Computed values

Q: What does r2SCAN+SOC give for tetragonal Ti4NbC4 (I4/m)?
A: The volume per atom is 11 Å³/atom.